According to PET-OMat-S (machine-learned potential), tetragonal TiRuNiGa [P4mm] has a volume of 13.7 Å³/atom.